Calculated properties

According to HSE06-D3(BJ)//r2SCAN+rVV10, the reaction N-H* + Ru(tmm)(CO)3 → N-Ru(CO)3(tmm·H)* (Ru(tmm)(CO)3 = tricarbonyl(trimethylenemethane)ruthenium) at a full inhibitor layer of HCOOH (bound by HCOOH + NH2* → CHO2* + NH3; 4.3 per nm²) on amorphous Si<sub>3</sub>N<sub>4</sub> film surface with NH<sub>2</sub> and NH site densities of 4.3 and 4.3 nm⁻², respectively (A = 1.16 nm² per cell) (remark: not checked against measurements; its edge-sharing tetrahedra may be unusually reactive; one patch of a glass that a learned potential made; the slab has a lower form) has a reaction energy (from the separated reactants to the adsorbed products) of -0.15 eV.

At the ωB97M-V//ωB97X-D3(BJ) level, the gas-phase dissociation Zr(NCO)(OMe)3⁻ → Zr(OMe)3 + NCO⁻ (remark: not checked against measurements) shows a dissociation energy at 0 K of 1.79 eV.

At the scalar-relativistic Hartree-Fock level, an isolated system of one neutral boron atom and one neutral scandium atom (state: lowest found, energy reference: free atoms) (remark: not checked against measurements) shows an interaction energy (1.4 Å apart) of 5.764 eV, an interaction energy (1.5 Å apart) of 3.671 eV, an interaction energy (1.6 Å apart) of 2.118 eV and an interaction energy (1.8 Å apart) of 0.190 eV.

At the HSE06 level, Hf<sub>0.5</sub>Zr<sub>0.5</sub>O<sub>2</sub> in the polar orthorhombic Pca2_1 structure with W replacing 6.25% of the cations and 3.12% of the cation sites left empty for charge compensation (unstressed, one Zr<sub>15</sub>Hf<sub>14</sub>W<sub>2</sub>O<sub>64</sub> special quasi-random structure, single-domain, long axis labelled 1, positive 3 along the polarization relative to the fluorite parent phase) (remark: not checked against measurements) shows an elastic constant C11 of 264 GPa, an elastic constant C22 of 348 GPa, an elastic constant C33 of 346 GPa, an elastic constant C23 of 104 GPa, an elastic constant C13 of 64 GPa and an elastic constant C12 of 91 GPa.

According to r2SCAN+rVV10, pseudomorphic Os on Ag(110) (remark: this method missed its lab check on wetting) has an energy per atom to add monolayer 1 from the unstrained bulk metal (negative if it wets) of 3.64 eV, an energy per atom to add monolayer 2 from the unstrained bulk metal of -0.48 eV, a change in surface energy from the first monolayer, against the bulk metal of 4.97 J/m², a binding energy per atom of the first monolayer against free atoms (positive if bound) of 4.92 eV and an energy per atom to bury the first monolayer under the substrate's top layer of -0.77 eV.

At the HSE06 ΔSCF on r2SCAN geometries level, an O atom (of a hydroxyl; neighbours Zn at 1.94 Å (which has 4 O), Zn at 2.22 Å (5 O), In at 2.26 Å (6 O); H at 0.991 Å; 0.99 Å from the defect) at interstitial H (charge +1; as a hydroxyl; nearest metals Zn at 2.2 Å, Zn at 2.3 Å, Zn at 2.4 Å, In at 2.8 Å and In at 2.9 Å) in amorphous In-Ga-Zn oxide (In:Ga:Zn = 5:1:6) (remark: a learned potential made the glass; without the cell's charged background, about 0.2 eV higher per unit of positive charge) shows a core-level O 1s binding-energy shift (relative to its element's mean in the defect-free film) of 1.34 eV.

At the r2SCAN with HSE06 band edges level, the Mo<sub>Ti</sub> defect in tetragonal barium titanate (P4mm, tetragonal) (remark: the perfect host is probably unstable at 0 K; a further charge may be stable) shows a highest stable charge of 2 e and a lowest stable charge of -1 e.

At the r²SCAN level, an N dangling bond (backed by three Ga) near the interface of SiO2 on the polar faces of Al0.25Ga0.75N (1.1 Å into the Al0.25Ga0.75N from interface 2, the N face, (000-1), of Al0.25Ga0.75N against SiO2) (remark: one site in one model; the defect moves or rebonds away from this site; not converged with the cell's size; the same calculation in HSE06 failed its lab check on Si and SiC) shows an effective correlation energy U (charge 0) of 2.12 eV.

At the ωB97M-V/SMD//B3LYP-D4 with no outer waters level, the aqueous conversion of [Ce(HO2)(H2O)7]³⁺ (distorted capped square antiprismatic, singlet, ligand bound by 1 O and 1 OH, protonated at coordinated O) to [Ce(HO2)(H2O)6]³⁺ (square antiprismatic, singlet, ligand bound by 1 O and 1 OH, protonated at coordinated O) (balanced by liquid water; ligand, in any protonation state: peroxide) (remark: not checked against measurements) shows a standard Gibbs energy change at 25 °C of 8.5 kJ/mol.

At the transition-state theory on rev-vdW-DF2//r2SCAN+rVV10 level, bis(cyclopentadienyl)dimethylhafnium adsorbed on amorphous WO<sub>3</sub> slab with a surface OH density of 4.1 per nm², modeling the native oxide on tungsten (cell footprint 1.46 nm², gas pressure set to 10 Pa) (remark: not checked against measurements; one patch of a glass that a learned potential made) shows a log10 of the equilibrium fractional coverage by the intact molecule, ignoring reactions (250 °C) of -6.8.

According to transition-state theory on CCSD(T)//PBE0-D3(BJ), the gas-phase reaction Co(acac)(C2H4)2 + H2 → CoH(C2H4)2 + Hacac (acac: acetylacetonato) (remark: not checked against measurements; the saddle lies below the separated products; a ground state's spin is unsure; oxidative addition wasn't searched) has a log10 of the rate per molecule in s⁻¹ under 100 Pa of the co-reactant (200 °C) of -9.3, a log10 of the rate per molecule in s⁻¹ under 100 Pa of the co-reactant (300 °C) of -6.9 and a log10 of the rate per molecule in s⁻¹ under 100 Pa of the co-reactant (400 °C) of -5.3.

According to GGA-PBEsol, randomly distributed Si vacancies in dizirconium silicide (I4/mcm, tetragonal) (c = 6.2/100 per lattice site, or 19% relative to Si sites only) has a density of states at the Fermi level of 0.61 states/(eV atom).